DFT results

DFT-r2SCAN gives the recoil ejection of Cl from the surface of OH-bearing amorphous InGaZnO₄ in reconstructed form, with HCl added at 0.9 per nm² (topmost Cl, bonded to 1 surface In atom, initial velocity along the outward normal, 1.16 nm² supercell, T = 0 K) (remark: not checked against measurements; a learned potential made the glass) a frozen-atom removal energy (to take neutral Cl far away with every atom frozen) of 4.24 eV.

r2SCAN+rVV10 on r2SCAN geometries predicts that one impact of a neutral 50 eV Ar atom on reconstructed amorphous Al₂O₃ with F (normal incidence (polar angle 0°), impact parameter 0.1 Å to the highest atom (F), 0.07 Å to F 1.3 Å above the top and 0.98 Å to Al at the top, slab temperature 0 K, at the force maximum on the projectile) (remark: not checked against measurements; one trajectory, not a mean; a learned potential made the glass) has a potential energy (relative to the slab at rest and the projectile far away) of 19.31 eV.

LDA on r2SCAN+rVV10 geometries gives a free-standing (001) film of 6 cation layers cut from polar orthorhombic (Pca21) Hf0.5Zr0.5O2 (polar axis c, Hf and Zr in alternate planes, 1×2 cell, with 2 × (OH⁻ added on the positive face and H⁺ added on the negative face), doped with 2 Nd for Hf and 1 O vacancy per 53 Å² cell, dopants in the outermost cation layer at the polarization's negative face) (remark: the same calculation in r2SCAN+rVV10 missed its lab check; the doped film is only metastable with the dopants in the middle; includes a rearrangement of a face with the dopants in the middle) a segregation energy from the film's middle (negative if favorable) of -0.507 eV per Nd.

DFT-r2SCAN predicts that Ga migration by the vacancy mechanism in V2N [P-31m] (on V's site, paired with a vacancy of V) has a Bader charge of Ga (in the lowest state) of 0.12 e, a magnetic moment of Ga (in the lowest state) of 0 μB, a relaxation volume (in the lowest state) of 1.3 Å³, a shortest Ga-N distance (in the lowest state) of 1.95 Å and a shortest Ga-V distance (in the lowest state) of 2.41 Å.

PBEsol on HSE06 geometries gives the complex formed by F replacing O and F replacing O in o-HfO₂ [Pca2₁] (charge -1, spin 1/2, on the O site with 3 Hf at a mean 2.10 Å and the O site with 4 Hf at a mean 2.18 Å, about C1 symmetry, nucleus: F with 3 Hf at 2.12 to 2.30 Å, 1 F at 2.24 Å and 2 O at 2.32 to 2.43 Å, part of the defect, 3.28 Å from the atom with the most spin) (remark: this charge is never the stable one; the electron may be partly the host's own) a net spin on the atom (in its Voronoi cell) of 0.017 electrons.

DFT-r2SCAN gives an O atom (bonded to 1 In, 1 Ga and 2 Zn; 3.52 Å from the defect) (the lower in coupling of 2 such) at interstitial H (charge +1; as a hydroxyl; nearest metals Ga at 2.4 Å, Ga at 2.5 Å, Zn at 2.8 Å, In at 3.4 Å and Zn at 3.5 Å) in amorphous indium gallium zinc oxide with an atomic ratio of In:Ga:Zn = 1:3:6 (remark: such values missed their lab check; a learned potential made the glass) a quadrupole coupling C_Q of ¹⁷O of -4.25 MHz and a field-gradient asymmetry η of 0.57.

DD-r2SCAN gives the complex formed by an interstitial H atom and Ge replacing Si in beta-Si₃N₄ (net magnetization 1 μB (q = -2), 0 μB (q = -3), metastable geometry for q = -2) (remark: it has rearranged away from the named sites; one charge is never the lowest (negative U); the pair isn't bound at some charges; such values missed their lab check) a relaxation energy (charge -2, from the geometry of charge -3) of 1.48 eV, a Huang Rhys factor (charge -2, from the geometry of charge -3) of 40, an effective phonon energy (charge -2, along the -2/-3 configuration coordinate) of 33 meV, a relaxation energy (charge -3, from the geometry of charge -2) of 1.61 eV, a Huang Rhys factor (charge -3, from the geometry of charge -2) of 47 and an effective phonon energy (charge -3, along the -2/-3 configuration coordinate) of 31 meV.

r2SCAN ΔSCF gives an N atom (bonded to 5 Ta at 2.18 to 2.29 Å; 3.2 Å from the defect's centre; in the electrode's outer plane) at N on O's site (2.1 Å into the amorphous HfO2 from the electrode's outer plane) in a stack of TaN(001)/a-HfO₂/TaN(001) stack with 4.8 extra O atoms per nm² (remark: atoms' shifts narrowly missed their lab check; one small model of the interface; the stack has a lower, rebuilt form; includes a wider rearrangement of the stack) a core-level N 1s binding energy (from the Fermi level, calibrated to one measured line) of 397.83 eV and a core-level N 1s binding-energy shift (relative to the mean line inside the electrode without the defect) of -0.20 eV.